r2SCAN+rVV10 with HSE06 band edges run on MgBr2 (0001) (P-3m1)/InPO4 (010) (Cmcm) heterojunction finished: valence band lineup (MgBr2 measured from InPO4) = 1.65 eV, conduction band lineup (MgBr2 measured from InPO4) = 2.59 eV
r2SCAN+rVV10 run on Ima2 Ba2In2O5(100) on P-3m1 Ba3MgNb2O9(10-12) finished: work of separation W_sep = 1.73 J m⁻², minimum atom–atom distance between film and substrate = 2.01 angstrom, interface dipole potential step ΔV = 0.89 eV
r2SCAN+rVV10 run on LaScO3 (100) (Pnma)/Mo (110) (Im-3m) (remark: this method missed its lab check) finished: total (electronic + ionic) dielectric constant of the film's bulk phase along the interface normal = 28.2, clamped-ion bulk permittivity of the film material in the film thickness direction = 4.65
r2SCAN+rVV10 with HSE06 band edges run on In (101)–rock salt-type CaO (001) interface finished: φBn = 2.20 eV
r2SCAN run on GaN (0001) with a Ta5Si3 overlayer finished: areal energy density of the interface = 1.99 J m⁻²
r2SCAN+rVV10 run on CuBSe2 (101) (I-42d)/La2O3 (110) (Ia-3) finished: work of separation W_sep = 1.03 J m⁻², minimum atom–atom distance between film and substrate = 1.30 angstrom, interface dipole potential step ΔV = 1.92 eV
r2SCAN+rVV10 with HSE06 band edges run on CsAgO (110) (I4/m)/PtS2 (0001) (P-3m1) heterojunction finished: valence band lineup (CsAgO measured from PtS2) = 0.21 eV, conduction band lineup (CsAgO measured from PtS2) = 1.74 eV
r2SCAN+rVV10 with HSE06 band edges run on BiOCl monolayer/TiC (100) interface (remark: this method failed a lab check: a barrier's change between two contacts, against spectra) finished: φBp = 3.624 eV